Computed values

amorphous Ga-Zn-O with Ga:Zn = 1:2, O atom (bonded to 1 Ga and 3 Zn; 3.07 Å from the defect) at an O vacancy holding one H (charge -1; as H on metal; the missing O was bonded to 3 Ga; nearest metals Ga at 1.5 Å, Ga at 1.9 Å, Ga at 2.0 Å, Zn at 2.5 Å and Zn at 3.4 Å); LAK on r²SCAN geometries (remark: such values missed their lab check; a learned potential made the glass; it may ionize in a larger cell; metals trap two of the electrons, and in HSE06 such forms are almost never as stable as charge +1); nuclear quadrupole coupling constant C_Q of ¹⁷O: -3.63 MHz
(10-15) twin boundary in WC; LAK + Landauer transport (remark: the same calculation in r2SCAN missed its lab check on pure metals' clean boundaries; a lower structure may exist; sensitive to the cell, as the crystal has few channels); resistance-area product: 16.4 fΩ m²; mean reflection coefficient for electrons: 76.2 %; Landauer conductance per unit area: 0.04660 ×10¹⁵ S/m²
gas-phase dissociative ionization e⁻ + ZrCl2(NEtMe) → ZrCl2⁺ + NEtMe + 2 e⁻; CCSD(T)//ωB97X-D3(BJ) (remark: not checked against measurements); 0 K thermochemical limit for the reaction: 11.52 eV
(001)-oriented polar orthorhombic Hf0.5Zr0.5O2 (space group Pca2_1) between short-circuited titanium-terminated TiN(111) electrodes, 8 cation planes thick, ordered alloy, rock-salt TiN strained to fit the film, abrupt single-domain model, polarization counted from cubic fluorite, with La in place of all the outermost cations and 1/2 O removed for each outermost cation at its top interface, polarized away from the top interface; RPBE on r²SCAN+rVV10 geometries (remark: not checked against measurements; the film became distorted at an interface); electric field across the film thickness (negative when opposing the polarisation): -7.8 MV/cm
o-hafnia in Pca21, silicon incorporated on the hafnium sublattice (Si_Hf), total spin moment of 1 μB in the +1 charge state and 0 μB in the 0 charge state; HSE06 + one-dimensional multiphonon theory (remark: from an extrapolated curve; near or past the s-wave limit, so it only shows fast capture; such values missed their lab check badly, and real capture can be far faster); σ_p(T = 300 K) for direct multiphonon capture of a hole at a defect of charge 0: 4.9e-15 cm²; σ_p(T = 450 K) for direct multiphonon capture of a hole at a defect of charge 0: 5.6e-15 cm²; direct multiphonon rate coefficient for hole capture at T = 300 K into the defect with initial charge q = 0: 3.1e-08 cm³/s; E_a(σ_p) near 300 K, q = 0 before capture: 0.01 eV
amorphous In-Zn oxide (In:Zn = 5:1), O atom (bonded to 4 In; 3.61 Å from the defect) at an O vacancy (charge +2; the missing O was bonded to 3 In; nearest metals In at 2.5 Å, In at 2.6 Å, In at 2.6 Å, In at 3.4 Å and In at 3.4 Å); DFT-r2SCAN (remark: not checked against measurements; a learned potential made the glass; without the cell's charged background, about 0.2 eV higher per unit of positive charge; with the core hole its sign may differ); O 1s XPS binding energy shift (initial-state approximation) referenced to the mean of all O sites in the defect-free film: 0.59 eV; O 1s binding energy shift without final-state effects, relative to the same atom in the absence of the defect: 0.41 eV
RuCl4 adsorbed on Ru/Si-terminated CsCl-type RuSi(110) precovered with 7.2 CH3 per nm², 0.97 nm² of surface per periodic cell; RPBE//rev-vdW-DF2 (remark: the same calculation in rev-vdW-DF2 missed its lab check on clean surfaces; the surface itself rearranges; the layer rearranges into a higher form than its reference, and a lower one may exist); adsorption energy E_ads (negative = bound): 1.25 eV; change in adsorption energy relative to the clean surface (positive = weaker binding): 3.59 eV
amorphous In-Zn-O with In:Zn = 1:3, Zn atom (bonded to 3 O; to 4 O without the defect; 1.89 Å from the defect) at an O vacancy with one H 3.4 Å away (charge -1; as H on metal; the missing O was bonded to 4 Zn; the metals nearest to the vacant site are In at 1.8 Å, Zn at 1.9 Å, Zn at 1.9 Å, Zn at 2.7 Å and Zn at 3.1 Å); DFT-r2SCAN (remark: such values missed their lab check; a learned potential made the glass; it may ionize in a larger cell; metals trap two of the electrons, and in HSE06 such forms are almost never as stable as charge +1); zinc-67 quadrupolar coupling C_Q: 27.1 MHz; electric field gradient asymmetry parameter: 0.45
C diffusion along the coincidence interface of Ru(0001) with Ta-terminated WC-type TaN(0001), matched at 16:13 surface cells, rotated by 13.9°, TaN strained by 2.2% and 2.2%; DFT-r2SCAN (remark: this method missed its lab check; an idealized interface; metastable, as the host can rebuild around the defect); E_seg relative to the most stable bulk Ru site (negative = bound): -2.35 eV
thermal ALD of Rh on Rh(100) from Rh(cod)Cp, then O2, then H2, doses: 10 Pa for 2 s then 100 Pa for 10 s then 100 Pa for 10 s, with 5 s purges, cod: 1,5-cyclooctadiene; a mean-field microkinetic model on rev-vdW-DF2 (worse than guessing on published processes) (remark: this model missed its lab check; the model has no sink for the precursor's carbon, so any that stays limits growth; saturation is unsure, as dense layers rebuild the surface; self-limited growth); net areal density of Rh atoms added per cycle at 200 °C: 1.5 atoms/nm²; net areal density of Rh atoms added per cycle at 300 °C: 1.4 atoms/nm²; net areal density of Rh atoms added per cycle at 400 °C: 1.1 atoms/nm²
HfO2/SiO2/Si(110), O atom (bonded to 2 Si at 1.62 Å with an angle of 138°; 3.3 Å from the defect's centre; 0.3 Å into the amorphous HfO2 from the SiO2/HfO2 interface nearest the channel's lower face) at interstitial H (charge +1; 1.2 Å into the amorphous HfO2 from the SiO2/HfO2 interface nearest the channel's lower face) in a stack; PBEsol ΔSCF on HSE06 geometries (remark: atoms' shifts narrowly missed their lab check; one small model of the interface); O 1s binding energy shift with respect to the same atom without the defect: 0.29 eV; initial-state contribution to the O 1s core-level shift relative to the same atom without the defect: 0.32 eV; core-hole screening contribution to the O 1s shift with respect to the same atom in the absence of the defect: -0.03 eV
aluminum nitride, boron-boron pair (B_Al–B_Al), charge +1, spin 1/2, about C1 symmetry, nucleus: Al with 4 N at 1.85 to 1.96 Å, 1.96 Å from the atom with the most spin; DD-PBE0 on HSE06 geometries; ²⁷Al quadrupolar coupling constant: 6.88 MHz; spin-up minus spin-down electron count in the atom's Voronoi cell: 0.002 electrons
bare (-111) surface of monoclinic ZrO2, F atom (bonded to S, and to Zr of the surface) of intact adsorbed SF6, coverage 0.75 × 10¹⁴ cm⁻²; r²SCAN ΔSCF on r²SCAN+rVV10 geometries (remark: its lab check passed, but had no case like this; less sure, as electrons probably drifted into a level that the hole pulls down); BE(F 1s) relative to E_vac of the surface prior to adsorption (single-line experimental calibration): 694.07 eV
the gas-phase abstraction Rh(Me-amd)(CO)2 + CH3 → Rh(CH3NC(CH2)NCH3)(CO)2 + CH4, Me-amd: N,N'-dimethylacetamidinate; ωB97X-D3(BJ); length of the reacting C–H bond in the first reactant: 1.10 Å; Mayer bond index for the C-H bond that reacts in the first reactant: 0.94; q_Hirshfeld(Rh) in the first reactant: 0.22 e; net atomic charge on the first reactant's reaction-site C from Hirshfeld population analysis: -0.10 e
Ta2AlC in P63/mmc, vacancy-mediated antimony diffusion, occupying the Al lattice site, associated with a missing Al atom; optB86b-vdW on r²SCAN geometries (remark: the same calculation in r2SCAN missed its lab check); activation energy of diffusion at a fixed vacancy concentration: 0.26 eV
diffusion of Ga along the coincidence interface between Rh(111) and Ti-terminated TiN(111), 16:13 coincidence cell, rotation angle 13.9°, TiN strained by -0.4% and -0.4%; RPBE (remark: the same calculation in r2SCAN missed its lab check; an idealized interface; metastable, as the host can rebuild around the defect); Q along [-101] (formation + migration): 2.87 eV; Q along [1-21] (formation + migration): 2.87 eV; minimum activation energy over directions, referenced to bulk diffusion: -0.26 eV; minimum Q_gb plus segregation energy, relative to lattice diffusion: -0.36 eV
the first transition state in the aqueous cleavage of the Si-O bond of Si(OH)3-OB(OH)3⁻ (a cluster model of borosilicate glass) by H3PO4 with H3O⁺, 3 further explicit waters, etchant at 1 mol/L, its parts already together, associative path; at this point: Si-O forms; ωB97M-V/SMD//B3LYP-D4; Si-O WBO (bond to leaving group): 0.68; IAO-derived charge of the silicon center: 1.89 e; IAO charge on the leaving O: -0.87 e; Wiberg bond order of the Si–O bond being formed: 0.28
one vanadium atom adsorbed on a 1T-phase SnS2 monolayer; r²SCAN+rVV10 (remark: may depend on the cell and k-mesh); d_min(adatom–S) at the lowest-energy adsorption site: 2.30 Å; perpendicular height over the clean surface's highest atom, in the most favorable site: 0.44 Å; Bader charge at the preferred adsorption site: 1.30 e; Hirshfeld spin moment (absolute value) of the adsorbed atom at its global-minimum adsorption site: 1.89 μ_B
amorphous In-Ga-O with In:Ga = 2:1, O atom (bonded to 3 In and 1 Ga; 3.44 Å from the defect) at interstitial H (charge -1; as H on metal; nearest metals In at 2.0 Å, In at 2.0 Å, Ga at 3.0 Å, Ga at 3.2 Å and In at 3.5 Å); DFT-r2SCAN (remark: not checked against measurements; a learned potential made the glass; usually not the lowest form at this charge; includes a lasting rearrangement of the glass; without the cell's charged background, about 0.2 eV higher per unit of positive charge; with the core hole its sign may differ); O 1s XPS binding energy shift (initial-state approximation) referenced to the mean of all O sites in the defect-free film: 0.08 eV; O 1s binding energy shift without final-state effects, relative to the same atom in the absence of the defect: 0.19 eV
fluorinated wurtzite ZnO(10-10), with 11.9 F per nm², Cl atom (bonded to 2 Zn of the surface) of reacted SiH2Cl2 (split into ClFH2Si (with F from the slab, with no bond to the surface) and Cl (on Zn)), coverage 0.75 per nm²; r²SCAN ΔSCF on r²SCAN+rVV10 geometries (remark: not checked against measurements; the surface is metastable, as it has a lower form; other products may be lower); ΔBE(Cl 2p3/2) vs. Cl bonded to Si in SiH2Cl2(g): -1.06 eV; Cl 2p3/2 binding-energy shift excluding final-state relaxation, relative to Cl bound to Si in gaseous SiH2Cl2: 0.60 eV; final-state contribution to the Cl 2p3/2 core-level shift relative to Cl bonded to Si in gas-phase SiH2Cl2: -1.66 eV
reaction Ru(acac)(CO)2* → Ru(acac)(CO)* + CO* on Al/Ru-terminated RuAl(110), acac: acetylacetonate; RPBE//rev-vdW-DF2 (remark: this method puts whole depositions too far uphill); reaction energy with each species adsorbed separately: -0.17 eV
magnesium oxide, titanium-nitrogen pair (Ti_Mg–N_O), charge +2, spin 1/2, about C2v symmetry, nucleus: O with 1 Ti at 2.01 Å and 5 Mg at 2.14 to 2.23 Å, 4.01 Å from the atom with the most spin; r²SCAN on HSE06 geometries (remark: in a test radical the isotropic part was over 25% off the all-electron value); a_iso(¹⁷O): 2.10 MHz; axial component of the ¹⁷O hyperfine tensor, (A∥ − A_iso)/2: 0.28 MHz
diffusion of B along the coincidence interface between Cu(111) and N-terminated TiN(111), 4:3 coincidence cell, rotation angle 30°, TiN strained by -2.4% and -2.4%; DFT-r2SCAN (remark: this method missed its lab check; an idealized interface); E_seg relative to the most stable bulk Cu site (negative = bound): -1.18 eV
bare Si0.5Ge0.5(100) in the p(2×2) buckled-dimer reconstruction, O atom (bonded to 2 H, and to Si of the surface) of intact adsorbed H2O, coverage 0.82 × 10¹⁴ cm⁻²; HSE06 ΔSCF on r²SCAN+rVV10 geometries (remark: one random arrangement of the alloy); BE(O 1s) relative to E_vac of the surface prior to adsorption (single-line experimental calibration): 539.85 eV
amorphous mixed oxide of indium, gallium and zinc in the atomic proportions 2:3:1, O vacancy (charge +1; the missing O was bonded to 1 In and 2 Ga; nearest metals Ga at 1.8 Å, In at 2.0 Å, Ga at 2.2 Å, Zn at 3.0 Å and In at 3.2 Å); DFT-HSE06 (remark: not checked against measurements; a learned potential made the glass); energy relative to the average of the two neighboring charge states (positive if this form is never stable): 0.67 eV
reconstructed F-terminated a-SiO2 surface, one impact of a neutral 15 eV Ar atom, incident along the normal, aimed at a point 0.1 Å from the highest atom, which is F, on a line that passes 0.10 Å from F 0.8 Å above the top and 1.02 Å from Si 0.4 Å below the top, slab at 0 K; r²SCAN molecular dynamics (remark: not checked against measurements; a longer run might end differently; one trajectory, not a mean; a learned potential made the glass); relaxed argon depth below the host's highest atom, negative above it, for the atom that stays: 1.5 Å; distance from the Ar that stays to the nearest F atom (after relaxing): 3.39 Å; post-relaxation number of broken bonds between the remaining slab atoms: 1; newly formed bond count in the slab among the atoms that remain, after relaxation: 2
titanium trialuminide in I4/mmm, C atoms randomly occupying interstitial sites, DO22 structure, 6.2 defects/100 lattice sites; LDA on PBEsol geometries; g(E_F), electronic density of states per atom at the Fermi level: 0.35 states/(eV atom)
Si32C16O48H32 supercell representing OSG (SiCOH) with one CH2 bridge per three oxygen bridges, reaction Si-O + H2S → Si-SH + H-O of one molecule with one Si-O bond, one bond chosen for a low TS, 1.64 Å long, coordination 3 O + 1 C at the attacked Si and 2 Si at the leaving O, angle at that O 135°; r²SCAN+rVV10 (remark: the glass is a bond-switching model); zero-point correction ΔE_ZPE for the intact molecule adjacent to the bond before reaction (vs. isolated molecule and pristine glass): 0.06 eV; zero-point energy correction to the reaction energy (relative to the free gas and the empty glass): 0.13 eV
ZrCl4 adsorbate on a clean amorphous Al2O3 substrate, coverage 0.90 per nm², reacted: split into ZrCl3 (on Al and O) and Cl (on Al), 1 Zr-Cl bond opened; r²SCAN+rVV10 (remark: not checked against measurements; one small patch, and a learned potential made the glass; other products may be lower); energy change on reactive adsorption of the gas-phase molecule (negative if exothermic): -3.21 eV
antiparallel bilayer of GaSe-type InS on ZrSe2 midway between AbC AccA and AbC BaaB stacking, anion positions in capital letters, lowest plane first, strained to remove the lattice mismatch; r²SCAN+rVV10 (remark: not checked against measurements); energy relative to AbC AccA stacking: 21.03 meV per unit cell; vertical distance between the nearest atomic planes of adjacent layers: 3.209 Å; electrostatic potential difference (vacuum above minus vacuum below): -7.4 mV
Lu:HfO2 in the non-polar Pbcn phase, with Lu on 6.25% of cation sites and compensating V_O on 1.56% of O sites, epitaxially strained to the (001) plane of the polar phase at -2% biaxial strain, in its own lowest-energy orientation, single Hf30Lu2O63 SQS; DFT-PBEsol (remark: not checked against measurements); energy difference from the polar Pca2_1 film, E − E_film(Pca2_1): 50.1 meV per formula unit
Si-terminated TaSi2(10-12) with subsurface interstitial P, most stable subsurface site within 2.15 Å of the surface, 1.0 P per nm²; rev-vdW-DF2 (remark: a host atom moved far off its site; metastable, as a structure with a displaced host atom lies over 1 eV lower); P vib. freq. (fixed host, min. of 3 modes): 239 cm-1; middle of the three vibrational frequencies of P (host atoms fixed): 320 cm-1; ν_max(P) (highest of 3 modes, fixed host): 470 cm-1